Calculated properties

When S on O's site next to a vacancy of O in monoclinic HfO2 [P21/c] (charge -1, spin 1/2, on the O site with 3 Hf at a mean 2.08 Å and the O site with 3 Hf at a mean 2.08 Å, about C1 symmetry, nucleus: Hf with 6 O at 2.04 to 2.31 Å and 1 S at 2.40 Å, 4.46 Å from the atom with the most spin) is calculated with hybrid DFT (HSE06) (remark: hardly checked against measurements for such a metal; this charge is never the stable one; the orbital term is left out, and may be large; the isotropic part lacks core polarization), the A_iso(¹⁷⁷Hf) is 23.8 MHz and the ¹⁷⁷Hf anisotropic hyperfine parameter b (A∥ = a + 2b) is 1.31 MHz.

When the adsorbed product of the step O-Hf(OEt)3* → O-HfH(OEt)2* + MeCH=O (earlier: Hf(OEt)4 monomer binds at O-H and loses OEt as EtOH) on α-cristobalite SiO2(101) with 4.9 Q³ silanols/nm² (coverage 0.61 per nm²) is calculated with r2SCAN on r2SCAN+rVV10 geometries (remark: the product may have lower forms), the vacuum-level shift upon adsorption (vs. the adsorbate-free surface) is -0.24 eV.

When B_{Si}-Al_{Si} in beta-Si3N4 [P63/m, no. 176] (charge -1, spin 1/2, about Cs symmetry) is calculated with hybrid DFT (HSE06), the summed spin population Σρ(Al) is 0.00 electrons, the summed spin population Σρ(B) is -0.01 electrons, the summed spin population Σρ(N) is 1.00 electrons and the summed spin population Σρ(Si) is 0.01 electrons.

When the transition state of the gas-phase ligand exchange Ti(N(CH3)2)2Cl2 + Al(CH3)3 → Ti(N(CH3)2)2(CH3)Cl + Al(CH3)2Cl (singlet path, step 1 of 2) is calculated with ωB97X-D3(BJ), the Al–Cl distance (bond formed in the reaction) is 2.25 angstrom and the Mayer bond order of the Al–Cl bond formed in the reaction is 0.62.

We ran DD-PBE0 on HSE06 geometries on Hf_{Al}-Ca_{Al} in wurtzite AlN [P63mc, no. 186] (charge +1, spin 1/2, about C1 symmetry, nucleus: Al with 4 N at 1.85 to 1.94 Å, 1.94 Å from the atom with the most spin) and found that its ²⁷Al quadrupolar coupling constant is 9.68 MHz and its atomic spin population (Voronoi partitioning) is -0.001 electrons.

We ran ωB97M(2) with measured sublimation enthalpies and rev-vdW-DF2's formation energy of the solid on the reaction Ti(N(CH3)2)4(g) + 2 SiH3CH3(g) → TiSi2(s) + 2 HN(CH3)2(g) + 2 CH3NCH2(g) + 2 H2(g) + 2 CH4(g) (remark: the same calculation in ωB97M-V missed its lab check) and found that its enthalpy change of the reaction at 298 K is 1.19 eV.

We ran optB88-vdW//rev-vdW-DF2 on the reaction TiCp2* → Ti(cyclo[CCHCHCHCH])(Cp)* + H* on Si/Ti-terminated Ti5Si3(0001) (remark: this method puts whole depositions too far uphill; the program warned about an electronic state; an adsorbate's ring lies on the surface, and has nearly left its metal) and found that its ΔrE for separately adsorbed species is -1.13 eV.

When AlH2(C5H5)(ads) → AlH(C5H5)(ads) + H(ads) on CoAl(110) with mixed Al/Co termination is calculated with harmonic transition-state theory on rev-vdW-DF2 (remark: this method missed its lab check on barriers; an adsorbate's ring lies on the surface, and has nearly left its metal), the base-10 logarithm of the forward reaction rate constant in s⁻¹ at 200 °C is 12.9, the base-10 logarithm of the forward reaction rate constant in s⁻¹ at 300 °C is 13.0, the base-10 logarithm of the forward reaction rate constant in s⁻¹ at 400 °C is 13.0 and the log10 of the backward rate constant in site⁻¹ s⁻¹ at 300 °C and unit coverages is 12.0.

When an interstitial S impurity in the subsurface of Rh(211) (stepped) (1.4 S atoms/nm², most stable site up to 2.15 Å deep) is calculated with rev-vdW-DF2 (remark: a host atom moved far off its site), the vibrational wavenumber of S in the frozen host (lowest of its three modes) is 290 cm^-1, the middle of the three vibrational frequencies of S (host atoms fixed) is 291 cm^-1 and the highest of the three vibrational frequencies of S (host atoms fixed) is 441 cm^-1.

We ran ωB97M-V/SMD//B3LYP-D4 with 12 explicit outer waters and a learned potential's vibrations on the aqueous conversion of [CuF4(H2O)2]⁻ (octahedral, triplet) to [CuF4(H2O)]⁻ (square pyramidal, singlet) (balanced by liquid water) (remark: not checked against measurements; unsure by about 10 kJ/mol) and found that its ΔG⦵ at 25 °C is 76.0 kJ/mol.

When O_{i}-Cl_{O} in m-ZrO2 (charge -2, spin 1/2, on the O site with 3 Zr at a mean 2.09 Å, about C1 symmetry, nucleus: Zr with 6 O at 2.11 to 2.28 Å and 1 Cl at 2.48 Å, with the most spin) is calculated with hybrid DFT (HSE06) (remark: hardly checked against measurements for such a metal; much of the isotropic part may be the PAW potential's error; the isotropic part is numerically unsure by about 3 MHz; the orbital term is left out, and may be large; the isotropic part lacks core polarization), the ⁹¹Zr hyperfine interaction tensor eigenvalue closest to zero is 53.1 MHz, the intermediate-magnitude principal value of the ⁹¹Zr hyperfine tensor is 67.7 MHz and the largest-magnitude principal value of the ⁹¹Zr hyperfine tensor is 94.6 MHz.

We ran rev-vdW-DF2//r2SCAN+rVV10 on the etch step (*Ge)(*GeH)GeF2 + HF(g) + HF(g) → (*Ge)GeF3 + *GeH2 + HF(g) (HF breaking the Ge-Ge chain bond, with a second HF as the proton's relay; once the site has reacted with 1 HF) on H/Ge(110) at a coverage of one H on every top-layer Ge atom (1.36 nm² cell) (remark: not checked against measurements) and found that its co-adsorption energy of the two reactant molecules (negative if bound) is -0.81 eV, its energy of reaction for infinitely separated reactants and products is 0.42 eV, its ΔEr for the most favorable site identified (isolated reactants → isolated products) is 0.16 eV and its reaction energy from separated reactants to adsorbed products is 0.01 eV.

We ran DFT (r2SCAN) on a Ga atom (bonded to 4 O; 3.06 Å from the defect) at interstitial H (charge +1; as a hydroxyl; nearest metals Ga at 2.4 Å, Ga at 2.5 Å, Ga at 3.0 Å, Ga at 3.1 Å and Ga at 3.2 Å) in a-Ga2O3 (remark: such values missed their lab check; a learned potential made the glass) and found that its ⁷¹Ga quadrupolar coupling constant C_Q is -15.0 MHz and its electric-field-gradient (EFG) asymmetry η is 0.28.

We ran rev-vdW-DF2 on the band of the symmetric Mo-Si stretch of SiH bonded to four Mo (one mode per cell) at the reacting site after the step SiH2* → SiH* + H* (earlier: SiH4 dissociates at its bond to H, then the fragment gives H to the face) on bare Mo(110) surface (1.1 nm² cell) (remark: the product may have lower forms) and found that its average interatomic distance in the bonds that stretch is 2.583 angstrom.

When an H atom (of a hydroxyl; nearest O at 0.974 and 1.77 Å; its O has Zn at 1.94 Å (which has 4 O), Zn at 2.11 Å (4 O)) at interstitial H (charge -1; as a hydroxyl; nearest metals Zn at 2.4 Å, Ga at 2.6 Å, Zn at 2.6 Å, Ga at 2.6 Å and Zn at 3.0 Å) in amorphous Ga-Zn-O with Ga:Zn = 1:2 is calculated with HSE06 on r2SCAN geometries (remark: such values missed their lab check, which had only other elements; a learned potential made the glass; metals trap two of the electrons, and in HSE06 such forms are almost never as stable as charge +1), the ²H quadrupole coupling constant C_Q is 0.261 MHz and the electric-field-gradient (EFG) asymmetry η is 0.05.

When a (-201) slab in vacuum with 6 cation layers cleaved from bulk θ-Al2O3 (space group C2/m) (indexed on a 11.8 × 2.9 × 5.6 Å cell, 2×1 cell, with 2 HF taken up on each face per 41 Å² cell) is calculated with r2SCAN on r2SCAN+rVV10 geometries (remark: not checked against measurements), the surface energy (mean of both faces, relative to the crystal and free HF at 0 K) is -0.4 J/m2, the ΔE vs. bulk α phase (R-3c) + free HF at 0 K is -39.6 meV per cation, the energy of the bulk phase the film was cut from, relative to α (corundum, R-3c) is 54.6 meV per cation and the adsorption energy per HF relative to the bare film (negative if favorable) is -2.387 eV.

When Sr on Zn's site in zinc-blende ZnSe [F-43m] (with the pure elements as reservoirs) is calculated with rev-vdW-DF2 with HSE06 band edges (remark: not converged with the cell's size; not checked against measurements), the energy of defect formation with the Fermi level at the gap centre is -0.79 eV and the ground-state defect charge for EF − EV = Eg/2 is 0.00 e.

When the band of the Si-Si stretch of SiH2 bonded to two Si (mixed with the Si-Si stretch of SiH3 bonded to Si; motion of the slab's own bonds; one mode per cell) at the reacting site after the step Si2H6(g) → Si2H5* + H* (at two bonded surface atoms (bare Si and bare Si)) on otherwise H-covered Si(110) (1.3 nm² cell) is calculated with r2SCAN+rVV10 (remark: the product may have lower forms), the portion of the band attributable to the stated motion is 47 %.

We ran ωB97X-D3(BJ) on an intermediate of the gas-phase silylation Ir(Me-amd)(CO)2 + Si2H6 → Ir(SiH3)(CO)2 + SiH3N(C(CH3)(NCH3))(CH3) (singlet, whose only reacting bonds are the old Ir-N and the new Ir-Si; Me-amd: N,N'-dimethylacetamidinate) and found that its entropy with respect to the infinitely separated reactants (298 K, 1 bar) is -167.7 J/(mol K), its bond length d_Ir–Si of the additional bond between the two reacting species is 2.39 angstrom, its order of the additional iridium-silicon bond between the two reacting species from Mayer analysis is 0.79 and its total Hirshfeld charge of the reactant 1 fragment is 0.22 e.

We ran r2SCAN + a Boltzmann size-effect model on orthorhombic Co2MoB4 [Immm, no. 71] ((110) top surface, current in that plane and perpendicular to [1-10], single crystal with fully diffuse surfaces) (remark: not checked against measurements; its bulk resistivity comes from a calculation that missed its lab check) and found that its resistivity of a 5 nm wide square wire at 295 K is 65.5 uOhm cm, its resistivity of a 10 nm wide square wire at 295 K is 40.5 uOhm cm and its resistivity of a 20 nm wide square wire at 295 K is 27.7 uOhm cm.

We ran r2SCAN on r2SCAN+rVV10 geometries on a surface O atom (bonded to 2 Ta, and to Zr of the adsorbate; 1.7 Å below the adsorbate-free surface's top heavy atom) beside the adsorbed product of the step O-Zr(NMe2)3* + H2O → O-Zr(NMe2)2(OH)* + HNMe2 (earlier: Zr(NMe2)4 binds at O-H and loses NMe2 as HNMe2) on amorphous Ta2O5 with 4.7 OH groups/nm² (coverage 0.79 per nm²) (remark: one small patch, and a learned potential made the glass; the surface is metastable, as it has a lower form; one NMe2 had taken a further hydrogen beforehand, which the equation doesn't show; the product may have lower forms) and found that its ground-state q_Bader(O) is -1.27 e and its atoms-in-molecules (AIM) charge on O with the core vacancy present and its charge counted is -0.79 e.

We ran DFT (r2SCAN) on a Ga atom (bonded to 4 O; 2.82 Å from the defect) at an O vacancy with two H 3.9 and 4.1 Å away (charge 0; as two H on metals; the missing O was bonded to 3 Ga; the metals nearest to the vacant site are Ga at 2.1 Å, Ga at 2.1 Å, Ga at 2.8 Å, Ga at 2.9 Å and Ga at 2.9 Å) in amorphous In-Ga-O with In:Ga = 1:5 (remark: not checked against measurements; a learned potential made the glass; includes a lasting rearrangement of the glass; with the core hole its sign may differ) and found that its initial-state Ga 1s core-level binding energy shift relative to the Ga average in the defect-free film is 0.08 eV and its defect-induced initial-state shift in the Ga 1s binding energy of the same atom is 0.73 eV.

When P on O's site in bixbyite In2O3 [Ia-3] (charge +3, P relaxed off the site, like an interstitial beside a vacancy) is calculated with DFT (PBEsol), the minimum principal value of the onsite force-constant tensor Φii of the phosphorus atom is 14.7 eV/Å², the middle eigenvalue of the on-site force-constant matrix of P is 23.1 eV/Å² and the on-site force constant of P along the stiffest direction is 31.0 eV/Å².

When S trapped at a vacancy of Ta in trigonal Ta2N [P-31m, no. 162] (S next to 5 Ta and 1 N, host N displaced off the lattice sites, including the vacancy's formation, S taken from S2 gas, removed Ta referred to the pure element) is calculated with DFT (r2SCAN) (remark: not checked against measurements), the solution energy without ZPE correction is 1.69 eV and the ZPE-corrected solution energy is 1.74 eV.